Calculated properties

We ran HSE06 hybrid DFT on V$_{2}$IrB$_{2}$ (Pnnm) (r2SCAN structure, axes c < a < b) and found that its average Fermi velocity is 4.21 ×10⁵ m/s. We ran RPBE//rev-vdW-DF2 on the bimolecular surface reaction of Al(CH$_{3}$)$_{3}$Cl and WCl$_{4}$ adsorbates to Al(CH$_{3}$)$_{2}$Cl and W(CH$_{3}$)Cl$_{4}$ adsorbates on the (110) face of tungsten (remark: a bond is so stretched that an adsorbate may be little more than its pieces; the barrier may be far too high, as the path may not begin at the reactant's lowest pose; the path may not begin at the reactant's pose; only an estimate, as no saddle converged) and found that its energy barrier measured from the isolated adsorbed reactants is 1.60 eV. We ran GGA-PBEsol on Sc-doped wurtzite GaN with Sc on 41.7% of cation sites, confined to alternate (0001) planes (stress-free, Ga28Sc20N48 cell, uniform polarization reversal through the layered hexagonal structure) and found that its P$_{sp}$ (half the switching charge along c) is 113.3 μC/cm². When vacancy-mediated migration of ruthenium in tantalum nitride (TaN) (P$\bar{6}$m2) (on Ta's site, paired with a vacancy of Ta) is calculated with r2SCAN meta-GGA (remark: this method missed its lab check), the diffusion activation energy at constant vacancy concentration is 2.35 eV. We ran harmonic transition-state theory on r2SCAN+rVV10//rev-vdW-DF2 on the surface step WO$_{2}$Cl$_{2}$* + H* ⟶ WO$_{2}$Cl* + HCl* on tetragonal WSi$_{2}$(112) terminated by Si (remark: the same calculation in rev-vdW-DF2 missed its lab check on barriers) and found that its log10 of the forward rate constant in s⁻¹ at 200 °C, per site at unit coverages is -7.3, its log10 of the forward rate constant in s⁻¹ at 300 °C, per site at unit coverages is -3.8, its log10 of the forward rate constant in s⁻¹ at 400 °C, per site at unit coverages is -1.3 and its base-10 logarithm of the per-site reverse rate constant in s⁻¹ at 300 °C and unit coverages is 3.5. When one He atom in SiO$_{2}$ in non-crystalline form (at one cell's bottleneck, in a ring of 7 Si and 7 O atoms, centred 2.12 Å from the nearest atom of the undisturbed glass, closest contact He to O 2.35 Å) is calculated with transition-state theory on r2SCAN+rVV10 (remark: not checked against measurements; a learned potential made the glass; uncertain by an order of magnitude or more), the log10 of that cell's dilute-gas permeability in mol/(m s Pa) at 25 °C is -16.7, the log10 of that cell's dilute-gas permeability in mol/(m s Pa) at 200 °C is -15.3, the log10 of that cell's dilute-gas permeability in mol/(m s Pa) at 400 °C is -14.6 and the log10 of that cell's dilute-gas permeability in mol/(m s Pa) at 900 °C is -13.9. When a PKA on the N sublattice of silicon nitride (Si$_{3}$N$_{4}$) (β-Si3N4 structure, off the threefold axes, bonded to 3 Si, 182-atom cell at 0 K, kicked along [0.21 -0.78 0.57 1], 27° from pointing at a bonded neighbour, on a line that passes 0.8 Å from the Si atom 1.5 Å ahead, one trajectory after a recoil of 24.8 eV) is calculated with r2SCAN meta-GGA (remark: not checked against measurements), the trajectory's peak potential energy above that of the defect-free crystal is 19.24 eV. When substitutional Br at the Si site 2.6 Å below the Si-terminated (011) surface of MnP-type RhSi (axes b < a < c) is calculated with rev-vdW-DF2 (remark: this method missed its lab check on pure metals), the ΔE for host + HBr(g) → host with Br replacing one Si + ½ H$_{2}$(g) + Si(s) is 3.72 eV. We ran r2SCAN ΔSCF on r2SCAN+rVV10 geometries on a C atom (in C6H15O3Si; bonded to 2 H, O and C; C-O 1.44 Å, C-C 1.51 Å; one of 2 alike) of the adsorbed product of the step O-H* + Si(OEt)4 → O-Si(OEt)3* + EtOH on amorphous InGaZnO4 with 6.9 OH per nm² (coverage 0.86 per nm²) (remark: not checked against measurements; one small patch, and a learned potential made the glass; the surface is metastable, as it has a lower form; the product may have lower forms) and found that its core-level C 1s binding-energy shift (relative to C bonded to 2 H, O and C in gaseous Si(OEt)4) is -0.47 eV, its initial-state part of the C 1s shift (relative to C bonded to 2 H, O and C in gaseous Si(OEt)4) is 0.37 eV and its final-state (screening) part of the C 1s shift (relative to C bonded to 2 H, O and C in gaseous Si(OEt)4) is -0.84 eV. When the gas-phase reaction SbH2(vinyl) → SbH3 + C2H2 is calculated with transition-state theory on r2SCAN-D4//PBE0-D3(BJ) (remark: not checked against measurements; the program warned about an electronic state), the decadic logarithm of k∞ in s⁻¹ at a temperature of 200 °C is -17.5, the decadic logarithm of k∞ in s⁻¹ at a temperature of 300 °C is -12.0 and the decadic logarithm of k∞ in s⁻¹ at a temperature of 400 °C is -8.0. When the reaction Hf(CF3COO)2* + CF3COOH(g) → Hf(CF3COO)3* + H* (on O) at a top Hf atom (originally bonded to 6 O) on pristine monoclinic HfO$_{2}$($\bar{1}$11) (1.31 nm² cell) is calculated with ωB97M-V//r2SCAN+rVV10 (remark: not checked against measurements; a state may be metastable), the ΔE$_{uptake}$ of the ligand is -2.46 eV. When Ir(CH$_{2}$CHCH$_{2}$)(CO)$_{2}$* → Ir(CH$_{2}$CHCH$_{2}$)(CO)* + CO* on Ir(211) is calculated with optB88-vdW//rev-vdW-DF2 (remark: this method puts whole depositions too far uphill), the reaction energy E$_{rxn}$, non-interacting separate adsorbates is -0.68 eV. When the gas-phase dissociation GaCl2(OMe) → GaCl(OMe) + Cl is calculated with r2SCAN-D4//ωB97X-D3(BJ) (remark: not checked against measurements), the bond dissociation energy at 0 K is 4.13 eV. We ran r2SCAN meta-GGA on diffusion of the Co self-interstitial in bulk CoSi2 (remark: this method missed its lab check) and found that its migration energy is 2.70 eV. When Si substituting for Co at the coincidence interface of B20 CoSi(001) with bcc Ta(110) (substituting for Co 1.0 Å from the interface plane, one antisite atom per 1.15 nm², matched at 6:15 surface cells, rotated by 1°, Ta strained by 2.7% and -3.2%) is calculated with r2SCAN meta-GGA (remark: not checked against measurements; an idealized interface, with no sites tried inside the Ta; the host has moments that may be an artifact; the interface was relaxed in a higher electronic state), the energy change on moving the solute from a substitutional site in bulk CoSi to the segregation site is -1.81 eV. When a Zn atom (bonded to 4 O; 3.49 Å from the defect) at an O vacancy holding two H (charge +2; as one H on metal and a hydroxyl; the missing O was bonded to 2 In and 2 Zn; nearest metals In at 2.0 Å, Zn at 2.1 Å, In at 2.7 Å, Zn at 3.3 Å and Zn at 3.4 Å) in amorphous ternary oxide containing indium and zinc in a mole ratio of 2 to 1 is calculated with r2SCAN meta-GGA (remark: such values missed their lab check; a learned potential made the glass), the nuclear quadrupole coupling constant C_Q of ⁶⁷Zn is -24.0 MHz and the asymmetry parameter η of the electric field gradient tensor is 0.47. We ran r2SCAN meta-GGA on tantalum (Ta) (Im$\bar{3}$m) (under a constant hydrostatic pressure of 8 GPa, in tension along [111], other stresses relaxed, stress and strain counted from the hydrostatic state) (remark: not checked against measurements; in r2SCAN an instability sets in before the peak) and found that its ideal tensile strength (first maximum of the true stress) is 34.9 GPa and its engineering strain at the peak of the tensile stress–strain curve is 37.5 %. When the polar dissociation of an isolated RhH(PF$_{3}$)$_{3}$ molecule to Rh(PF$_{3}$)$_{3}$⁺ and H⁻ by electron impact is calculated with PBE0-D3(BJ)//ωB97X-D3(BJ) (remark: not checked against measurements), the thermochemical threshold E$_{th}$(0 K) is 9.82 eV. When an O atom (bonded to 2 Ga and 1 Zn at 1.82 to 1.95 Å) in amorphous In-Ga-Zn oxide (In:Ga:Zn = 5:1:6) (defect-free, quenched sample 4) is calculated with LAK on r2SCAN geometries (remark: such values missed their lab check; a learned potential made the glass), the ¹⁷O quadrupole coupling C_Q (eQV_zz/h) is 4.91 MHz. When interstitial Ag in amorphous W$_{2}$N (relaxed from the largest voids, mean over sites) is calculated with PBEsol on r2SCAN geometries (remark: the same calculation in r2SCAN missed its lab check; a learned potential made the glass; other atoms move most in some hops; the glass settled further at some sites; single hops understate the barrier to diffusion), the minimum migration energy for one hop is 1.77 eV and the E$_{sol}$(TS) of the lowest-barrier hop, ref. bulk Ag is 2.95 eV. When the hydrogen interstitial in cubic boron nitride (charge +1) is calculated with HSE06 hybrid DFT (remark: from a small supercell, whose images affect the defect strongly; rough, as an atom is too loosely held to be harmonic), the H self-force constant along the softest principal axis is 1.9 eV/Å², the intermediate principal on-site spring constant k$_{mid}$ of hydrogen is 7.7 eV/Å² and the largest eigenvalue of the on-site force-constant matrix of H is 42.2 eV/Å². When wurtzite Al0.75Sc0.25N with La on 8.33% of the cation sites ((0001) film at -1% biaxial strain, one quasi-random Al32Sc12La4N48 cell, single domain) is calculated with GGA-PBEsol (remark: the same calculation in r2SCAN+rVV10 missed its lab check), the out-of-plane d$_{33}$,f of a substrate-clamped film is 9.91 pm/V. When the dissociation step H$_{2}$(a) → 2 H(a) over Ru(0001) with an acac surface density of 2.5 nm⁻² (1.59 nm² cell, acac: acetylacetonate) is calculated with r2SCAN+rVV10//rev-vdW-DF2 (remark: the same calculation in rev-vdW-DF2 missed its lab check on clean surfaces' barriers; the clean surface's cell may differ in width), the transition-state destabilisation relative to the clean surface, both energies referenced to the gas (positive = less stable) is 0.11 eV. We ran r2SCAN-D4//ωB97X-D3(BJ) on the gas-phase ion-pair formation e⁻ + WO2(OMe) → WO2⁻ + OCH3⁺ (rearranged) + e⁻ (remark: not checked against measurements) and found that its thermochemical threshold E$_{th}$(0 K) is 10.17 eV. We ran rev-vdW-DF2 on the surface reaction CH$_{3}$N(CH$_{3}$)CH$_{2}$CHN(CH$_{3}$)CH$_{3}$(ads) + O(ads) → CH$_{3}$N(CH$_{3}$)CH$_{2}$CN(CH$_{3}$)CH$_{3}$(ads) + OH(ads) on Ni(111) (remark: not checked against measurements) and found that its reaction energy E$_{rxn}$, non-interacting separate adsorbates is 0.00 eV. When an O atom (bonded to 2 Ga and 1 Zn; 3.50 Å from the defect) at interstitial H (charge +1; as a hydroxyl; nearest metals Zn at 2.5 Å, Zn at 2.5 Å, In at 2.7 Å, Ga at 2.9 Å and Zn at 3.0 Å) in amorphous In-Ga-Zn-O (In:Ga:Zn = 1:3:6) is calculated with r2SCAN meta-GGA (remark: not checked against measurements; a learned potential made the glass; the structure isn't a minimum in HSE06; without the cell's charged background, about 0.2 eV higher per unit of positive charge; with the core hole its sign may differ), the initial-state O 1s core-level shift (CLS) from the mean O binding energy in the defect-free film is 0.03 eV and the O 1s binding energy shift without final-state effects, relative to the same atom in the absence of the defect is 0.11 eV. When H$_{2}$O on a clean silicon (100) surface, p(2×2) reconstruction with asymmetric (buckled) dimers (coverage 0.85 per nm², intact) is calculated with ωB97M-V//r2SCAN+rVV10 (remark: the same calculation in r2SCAN+rVV10 missed its lab check), the E$_{ads}$ (negative for stable adsorption) is -1.00 eV. When interstitial Ag in 4H-SiC (P63mc) (net spin 1 μB at charge 0 and 0 μB at charge -1, in a metastable form at charge 0) is calculated with r2SCAN + one-dimensional multiphonon theory with HSE06 coupling (remark: one charge is never the lowest (negative U); from an extrapolated curve; other routes probably dominate; such values missed their lab check badly, and real capture can be far faster), the σ$_{p}$ (direct multiphonon, 300 K, q = -1) is 2e-22 cm². We ran ωB97M-V//ωB97X-D3(BJ) on gaseous MeNHNH2 (name: methylhydrazine) and found that its N 2p contribution to the orbital from which the electron is removed in vertical ionisation is 76 %, its H 1s contribution to the orbital from which the electron is removed in vertical ionisation is 16 %, its N 2s contribution to the orbital from which the electron is removed in vertical ionisation is 5 % and its r$_{rms}$ of the orbital vacated on vertical ionisation is 1.4 Å. When an O atom (in NO; bonded to N) of reacted FNO (split into F (on Cu) and NO (on Cu)) on clean Cu(111) surface (coverage 1.14 per nm²) is calculated with r2SCAN ΔSCF on r2SCAN+rVV10 geometries (remark: its lab check passed, but had no case like this; other products may be lower), the Fermi-referenced O 1s XPS binding energy calibrated to a single measured peak is 530.54 eV. When an isolated pair of neutral C and P atoms (lowest electronic state found, relative to the separate atoms) is calculated with scalar-relativistic CCSD(T) (remark: not checked against measurements), the interaction potential at an internuclear distance of 0.07 Å is 11625.7 eV, the interaction potential at an internuclear distance of 0.1 Å is 6895.8 eV, the interaction potential at an internuclear distance of 0.125 Å is 4848.0 eV, the interaction potential at an internuclear distance of 0.15 Å is 3589.0 eV, the interaction potential at an internuclear distance of 0.2 Å is 2184.5 eV and the interaction potential at an internuclear distance of 0.25 Å is 1433.6 eV. When a polar o-phase (Pca21) ZrO$_{2}$ (100) film with 6 layers of metal ions and vacuum on both sides (polar axis c, 1×2 cell, bare, doped with 1 Si for Zr per 51 Å² cell, dopants in the outermost cation layer) is calculated with LDA on r2SCAN+rVV10 geometries (remark: not checked against measurements), the ΔE$_{sol}$ (reactant α-cristobalite, product m-ZrO$_{2}$) is -0.423 eV per Si and the ΔE$_{vac}$(doped) − ΔE$_{vac}$(undoped) with ΔE$_{vac}$ taken as dopant-side face minus far face is 0.80 eV.